Simulation summary

1. ordered Hf0.25Zr0.75S2 (space group I-42m, no. 121): HSE06@PBE computed bandgap 1.97 eV
2. calcite-type MnCO3: SCAN computed bandgap 3.38 eV